Computed values

Al replacing Si at the (101) twin boundary in NiSi with the MnP structure, solute on the most highly compressed Si site, 1.01 nm² of boundary per solute atom
functional: r²SCAN
remark: not checked against measurements
solute binding energy relative to a substitutional site in bulk NiSi, negative if bound: 0.34 eV